clean (-111) face of HfO2 in the monoclinic phase, C atom (bonded to 2 H and 2 C; one of 2 alike) of intact adsorbed Ru(EtCp)2, surface coverage 0.76 nm⁻²
functional: HSE06 ΔSCF on r²SCAN+rVV10 geometries
remark: its lab check passed, but had no case like this
core-level C 1s binding energy (from the vacuum level of the adsorbate-free surface, calibrated to one measured line): 290.44 eV

SiO2(101) (α-cristobalite, single SiOH: 4.9 nm⁻²), C atom (bonded to 2 H, O and C; one of 5 alike) of intact adsorbed Ta(OEt)5, surface coverage 0.61 nm⁻²
functional: PBEsol ΔSCF on r²SCAN+rVV10 geometries
remark: its lab check passed, but had no case like this
core-level C 1s binding energy (from the vacuum level of the adsorbate-free surface, calibrated to one measured line): 291.35 eV

hydroxylated α-Al2O3(0001) (15.3 bridging OH/nm²), C atom (in C2H6Al; bonded to 3 H and Al; C-Al 2.02 Å) of the adsorbed product of the step O-SiMe3* + Al2Me6 → O-Al2Me5* + SiMe4 (earlier: SiMe3(NMe2) binds at O-H and loses NMe2 as HNMe2), surface coverage 0.73 nm⁻²
functional: r²SCAN ΔSCF on r²SCAN+rVV10 geometries
remark: its lab check passed, but had no case like this; the product may have lower forms
core-level C 1s binding energy (from the vacuum level of the adsorbate-free surface, calibrated to one measured line): 288.06 eV

Mo(110), with half a layer of O in threefold hollows (2×1), C atom (bonded to O and Ru, and to 3 Mo of the surface) of intact adsorbed RuCpEt(CO)2, coverage 0.89 per nm²
functional: r²SCAN ΔSCF on r²SCAN+rVV10 geometries
remark: its lab check passed, but had no case like this
core-level C 1s binding energy (from the Fermi level, calibrated to one measured line): 285.19 eV

clean (-111) face of ZrO2 in the monoclinic phase, C atom (in CHO2; bonded to H and 2 O) of reacted HCOOH (split into CHO2 (on Zr) and H (on O)), surface coverage 0.75 nm⁻²
functional: PBEsol ΔSCF on r²SCAN+rVV10 geometries
remark: its lab check passed, but had no case like this; other products may be lower; less sure, as electrons probably drifted into a level that the hole pulls down
core-level C 1s binding energy (from the vacuum level of the adsorbate-free surface, calibrated to one measured line): 293.73 eV

adsorbate-free W(110), C atom (in C8H24N4Ta; bonded to 3 H and N; C-N 1.47 Å; one of 6 alike) of reacted Ta(NMe2)5 (split into C8H24N4Ta (on W) and C2H6N (on W)), surface coverage 0.88 nm⁻²
functional: r²SCAN ΔSCF on r²SCAN+rVV10 geometries
remark: its lab check passed, but had no case like this; other products may be lower
core-level C 1s binding energy (from the Fermi level, calibrated to one measured line): 285.31 eV

Si(100)-(2×1), with one NH2 and one H on each dimer, and every NH2 on the same side of the row, C atom (bonded to H, 2 C and Mg; one of 7 alike) of intact adsorbed MgCp2, coverage 0.85 per nm²
functional: PBEsol ΔSCF on r²SCAN+rVV10 geometries
remark: its lab check passed, but had no case like this; partly dissociated, with a bond stretched by over 18%
core-level C 1s binding energy (from the vacuum level of the adsorbate-free surface, calibrated to one measured line): 287.72 eV

Ru(0001), with a quarter layer of O in hcp hollows (2×2), C atom (bonded to 3 H, and to 3 Ru of the surface) of intact adsorbed CH3, coverage 0.99 per nm²
functional: RPBE ΔSCF on r²SCAN+rVV10 geometries
core-level C 1s binding energy (from the Fermi level, calibrated to one measured line): 283.95 eV

(2×1)-reconstructed Si0.5Ge0.5(100) with each dimer atom capped by a single H, C atom (in C3H9Si; bonded to 3 H and Si; one of 3 alike) of the adsorbed product of the step Si-H* + SiMe3(NMe2) → Si-SiMe3* + HNMe2, surface coverage 0.82 nm⁻²
functional: r²SCAN ΔSCF on r²SCAN+rVV10 geometries
remark: its lab check passed, but had no case like this; one random arrangement of the alloy; the product may have lower forms
core-level C 1s binding energy (from the vacuum level of the adsorbate-free surface, calibrated to one measured line): 288.74 eV

Ir(111) surface with a 1/4 ML (2×2) oxygen overlayer in fcc hollow sites, C atom (bonded to H, O and 2 C) of intact adsorbed iPrOH, surface coverage 0.98 nm⁻²
functional: PBEsol ΔSCF on r²SCAN+rVV10 geometries
core-level C 1s binding energy (from the Fermi level, calibrated to one measured line): 286.10 eV

uncovered (111) face of CoSi2 with a terminal silicon–cobalt–silicon trilayer, C atom (bonded to H and 2 C, and to Co of the surface) of intact adsorbed hexafluoroacetylacetone (enol), surface coverage 0.91 nm⁻²
functional: PBEsol ΔSCF on r²SCAN+rVV10 geometries
remark: its lab check passed, but had no case like this
core-level C 1s binding energy (from the Fermi level, calibrated to one measured line): 284.44 eV

gaseous bis(bis(trimethylsilyl)amido)tin (Sn(hmds)2), C atom (bonded to 3 H and Si; one of 12 alike), isolated, in vacuum
functional: r²SCAN ΔSCF on r²SCAN+rVV10 geometries
core-level C 1s binding energy (from the vacuum level, calibrated to one measured line): 289.36 eV
core-level C 1s binding-energy shift (relative to C bonded to 4 H in gaseous CH4): -1.48 eV
initial-state part of the C 1s shift (relative to C bonded to 4 H in gaseous CH4): -0.29 eV
final-state (screening) part of the C 1s shift (relative to C bonded to 4 H in gaseous CH4): -1.19 eV

bare Al(111), C atom (bonded to 3 H and Al; one of 2 alike) of intact adsorbed AlMe2Cl, coverage 0.91 per nm²
functional: RPBE ΔSCF on r²SCAN+rVV10 geometries
remark: its lab check passed, but had no case like this
core-level C 1s binding energy (from the Fermi level, calibrated to one measured line): 283.37 eV

gaseous (cyclopentadienyl)tris(dimethylamido)titanium (TiCp(NMe2)3), C atom (bonded to H, 2 C and Ti; one of 5 alike), isolated molecule
functional: PBEsol ΔSCF on r²SCAN+rVV10 geometries
core-level C 1s binding energy (from the vacuum level, calibrated to one measured line): 289.80 eV
core-level C 1s binding-energy shift (relative to C bonded to 4 H in gaseous CH4): -1.04 eV

p(2×2) asymmetric-dimer reconstruction of clean Ge(100), C atom (in C9H24HfN3; bonded to 2 H, N and C; one of 3 alike) of the adsorbed product of the step Hf(NEtMe)4 → Hf(NEtMe)3* + NEtMe*, surface coverage 0.78 nm⁻²
functional: PBEsol ΔSCF on r²SCAN+rVV10 geometries
remark: its lab check passed, but had no case like this; the product may have lower forms
core-level C 1s binding energy (from the vacuum level of the adsorbate-free surface, calibrated to one measured line): 290.70 eV

amorphous InGaZnO4 with 6.9 OH per nm², C atom (in a molecule with no bond to the surface; bonded to 3 H and C; one of 2 alike) of intact adsorbed Ru(EtCp)2, coverage 0.86 per nm²
functional: PBEsol ΔSCF on r²SCAN+rVV10 geometries
remark: its lab check passed, but had no case like this; one small patch, and a learned potential made the glass; the surface is metastable, as it has a lower form
core-level C 1s binding energy (from the vacuum level of the adsorbate-free surface, calibrated to one measured line): 289.47 eV

gaseous bis(dimethylamino)dimethylsilane (SiMe2(NMe2)2), C atom (bonded to 3 H and N; one of 4 alike), isolated molecule
functional: RPBE ΔSCF on r²SCAN+rVV10 geometries
core-level C 1s binding energy (from the vacuum level, calibrated to one measured line): 290.93 eV
core-level C 1s binding-energy shift (relative to C bonded to 4 H in gaseous CH4): 0.09 eV

β-Si3N4(0001) with 6.0 NH2 and 6.0 NH per nm², C atom (in C10H24N3W; bonded to 3 H and N; one of 2 alike) of the adsorbed product of the step N-H* + W(NtBu)2(NMe2)2 → N-W(NtBu)2(NMe2)* + HNMe2, coverage 0.67 per nm²
functional: r²SCAN ΔSCF on r²SCAN+rVV10 geometries
remark: its lab check passed, but had no case like this; the product may have lower forms
core-level C 1s binding energy (from the vacuum level of the adsorbate-free surface, calibrated to one measured line): 289.87 eV

gaseous bis(hexafluoroacetylacetonato)palladium (Pd(hfac)2), C atom (bonded to O and 2 C; one of 4 alike), isolated, in vacuum
functional: PBEsol ΔSCF on r²SCAN+rVV10 geometries
remark: its lab check passed, but lacked some of these elements
core-level C 1s binding energy (from the vacuum level, calibrated to one measured line): 293.66 eV
core-level C 1s binding-energy shift (relative to C bonded to 4 H in gaseous CH4): 2.82 eV

gaseous trimethoxy(phenyl)silane (SiPh(OMe)3), C atom (bonded to 3 H and O; one of 3 alike), isolated, in vacuum
functional: RPBE ΔSCF on r²SCAN+rVV10 geometries
core-level C 1s binding energy (from the vacuum level, calibrated to one measured line): 292.01 eV
core-level C 1s binding-energy shift (relative to C bonded to 4 H in gaseous CH4): 1.16 eV

adsorbate-free Co(0001), C atom (in C2H6N; bonded to 3 H and N; one of 2 alike) of the adsorbed product of the step SiMe3* → SiMe2* + Me* (earlier: SiMe3(NMe2) dissociates at its bond to NMe2), surface coverage 1.19 nm⁻²
functional: r²SCAN ΔSCF on r²SCAN+rVV10 geometries
remark: its lab check passed, but had no case like this; the product may have lower forms
core-level C 1s binding energy (from the Fermi level, calibrated to one measured line): 285.13 eV

TiN(111), with a full layer of O in the places of the next N, and H on one O in three, C atom (in C5H9N2, which has no bond to the surface; bonded to H, C and N; one of 2 alike) of reacted 1,3-dimethylimidazol-2-ylidene (turned into C5H9N2 (with H from the slab, with no bond to the surface)), coverage 1.08 per nm²
functional: RPBE ΔSCF on r²SCAN+rVV10 geometries
remark: its lab check passed, but had no case like this; an idealized termination; other products may be lower; the hole is probably overscreened in this small cell; a charge-transfer final state, so the main line may lie higher
core-level C 1s binding energy (from the Fermi level, calibrated to one measured line): 286.45 eV

clean (110) surface of RuAl, C atom (bonded to 3 H and Al, and to Ru of the surface) of intact adsorbed AlMe2(OiPr), surface coverage 1.00 nm⁻²
functional: PBEsol ΔSCF on r²SCAN+rVV10 geometries
remark: its lab check passed, but had no case like this; at best metastable, as a reacted form is lower
core-level C 1s binding energy (from the Fermi level, calibrated to one measured line): 283.77 eV

NiSi(010) (clean surface, Pnma indexing, b = shortest axis), C atom (bonded to 3 H and O) of intact adsorbed MeOH, surface coverage 0.89 nm⁻²
functional: r²SCAN ΔSCF on r²SCAN+rVV10 geometries
remark: its lab check passed, but had no case like this; the thin slab distorts; the surface is metastable, as it has a lower form
core-level C 1s binding energy (from the Fermi level, calibrated to one measured line): 287.05 eV